Calculations on Ni2Te3O8 [C2/c] with r2SCAN+U yield a calculated least direct gap slope with log volume of 1.60 eV, a log moment slope with log volume of 0.03 and a hydrostatic bulk modulus of 57.1 GPa.